First-principles data

atomic H coadsorbed with 8.9 preadsorbed O atoms per nm² on Ru(10-15), 1.35 nm² cell by RPBE//rev-vdW-DF2 (remark: the same calculation in rev-vdW-DF2 missed its lab check on clean surfaces; the search may have missed a lower arrangement of the layer) -> energy of formation from H2(g) -0.01 eV, E_ads − E_ads(clean surface), positive if weaker 0.52 eV